Simulation summary

Within DFT-HSE06, a vacancy of Ge next to a vacancy of Si in zinc-blende SiGe (F-43m) (an ordered alloy, charge +1, spin 1/2, about Cs symmetry, nucleus: Si with 3 Ge at 2.39 to 2.40 Å, with the most spin) (remark: the isotropic part lacks core polarization) is found to have a ²⁹Si Fermi contact term of -277 MHz and an anisotropic ²⁹Si hyperfine constant b (A∥ = a + 2b) of -46.8 MHz. Within PBEsol on HSE06 geometries, the Sb_N defect in beta-trisilicon tetranitride (charge +1, spin 1/2, on the N site with 3 Si at a mean 1.74 Å, about Cs symmetry, nucleus: Si with 4 N at 1.70 to 1.84 Å, 4.99 Å from the atom with the most spin) (remark: this charge is never the stable one; the isotropic part lacks core polarization) is found to have a ²⁹Si Fermi contact term of -13.3 MHz and an anisotropic ²⁹Si hyperfine constant b (A∥ = a + 2b) of -0.95 MHz. The (Cr_i + B_Si) complex in elemental silicon (charge 0, spin 5/2, about C3v symmetry, nucleus: Si with 4 Si at 2.35 to 2.36 Å, 4.61 Å from the atom with the most spin, mean of 3 alike) was studied in DFT-HSE06 (remark: the isotropic part lacks core polarization), where its ²⁹Si Fermi contact term equals -3.10 MHz and its anisotropic ²⁹Si hyperfine constant b (A∥ = a + 2b) equals -0.22 MHz. Within DFT-HSE06, the Si_Hf defect in hafnon (hafnium(IV) silicate) (charge -1, spin 1/2, about C1 symmetry, nucleus: Si with 3 O at 1.74 to 1.78 Å, part of the defect and with the most spin) (remark: the isotropic part lacks core polarization) is found to have a ²⁹Si Fermi contact term of -2627 MHz and an anisotropic ²⁹Si hyperfine constant b (A∥ = a + 2b) of -48.8 MHz. Within PBEsol on HSE06 geometries, Mg on Si's site next to interstitial H in 4H-SiC (P63mc) (4H polytype, charge 0, spin 1/2, on the quasi-cubic site of Si, about C1 symmetry, nucleus: Si with 4 C at 1.86 to 1.91 Å, 1.87 Å from the atom with the most spin) (remark: the isotropic part lacks core polarization) is found to have a ²⁹Si Fermi contact term of 14.0 MHz and an anisotropic ²⁹Si hyperfine constant b (A∥ = a + 2b) of -0.01 MHz. Within PBEsol on HSE06 geometries, the (N_O + C_O) complex in α-quartz silicon(IV) oxide (No. 154) (charge 0, spin 1/2, about C1 symmetry, nucleus: Si with 3 O at 1.62 to 1.64 Å and 1 C at 1.87 Å, 1.87 Å from the atom with the most spin) (remark: the isotropic part lacks core polarization) is found to have a ²⁹Si Fermi contact term of 22.4 MHz and an anisotropic ²⁹Si hyperfine constant b (A∥ = a + 2b) of -3.28 MHz. The (V_Zn + Si_Ga) complex in indium gallium zinc oxide (No. 10) (Ga and Zn ordered in rows, charge 0, spin 1/2, about C1 symmetry, nucleus: Si with 4 O at 1.62 to 1.68 Å, part of the defect, 5.26 Å from the atom with the most spin) was studied in PBEsol on HSE06 geometries (remark: this charge is never the stable one; the isotropic part lacks core polarization), where its ²⁹Si Fermi contact term equals 0.12 MHz and its anisotropic ²⁹Si hyperfine constant b (A∥ = a + 2b) equals -0.11 MHz.